Calculated properties

- CrB-type ZrAl (Cmcm), temperature: 1200: PET-MAD average coefficient of linear thermal expansion between 300 K and 1200 K from MD simulations using a universal machine-learning potential 10.4 10⁻⁶/K, difference between the highest and lowest axial thermal expansion coefficients over 300–1200 K from molecular dynamics with a universal machine-learning potential 5.8 10⁻⁶/K